Simulation summary

* Cr2Nb2TaN5 [Imm2], at p = 15 GPa: DFT (PBEsol) theoretical band gap 0.00 eV
* IrVGe [P-42m]: PET-OMat-S (machine-learned potential) formation energy -0.30 eV/atom
* Pt2Ni2Rh [C2/m]: rSCAN electronic density of states near the Fermi level (within about 0.2 eV) 1.020 states/eV per atom, spin polarization near E_F -42.23 %, largest local magnetic moment (spin contribution) 0.916 Bohr magnetons
* Zn7CdO8 [P3m1]: DFT (PBEsol) theoretical E_g^dir 0.146 eV
* HgNaSe [C2/m]: MACE-MPA-0 (machine-learned potential) (remark: doubtful: it relaxed to a cell whose proportions differ from the given one's by over 8%) mean atomic volume 32.4 Å3/atom
* AlFeBi2O6 [P4/mmm]: r2SCAN meta-GGA mean atomic volume 10.9 Å3/atom
* C14H4S12 [P-1], +2.4% biaxial strain in the (010) plane, other dimensions held: PET-OMat-S+D3(BJ) (machine-learned potential) E(ε) − E(0) 2.606 meV/atom, mean in-plane stress σ_∥ (positive = tensile) 0.978 GPa
* Zn2Ca6N [Fm-3m], at the lattice parameters of Ca6Mg2N: DFT (PBEsol) (remark: doubtful) electronic density of states near the Fermi level (within about 0.2 eV) 0.851 states/eV per atom
* Mo6HfP4 [P-6m2], at p = 6 GPa: DFT (PBEsol) electronic density of states near the Fermi level (within about 0.4 eV) 0.644 states/eV per atom
* Nb4Mn [I4/m]: PET-OMat-S (machine-learned potential) mean atomic volume 16.9 Å3/atom
* Ti2ZrBa3O9 [Pmm2], +2% isotropic strain within the (010) plane: DFT (PBEsol) theoretical E_g^dir 2.579 eV
* Al4Au3AgO8 [R-3m]: r2SCAN meta-GGA Debye temperature derived from elastic moduli 442.7 K